DFT results

Formula; Symmetry; Method; Calculated band gap [eV]
CoW3Mo2Ta6; Immm; PBEsol; 0.0